Simulation summary

* InPtPdHf (F4̄3m): r2SCAN imaginary part of the interband dielectric function at 3 eV 9.0, imaginary part of the interband dielectric function at 5 eV 12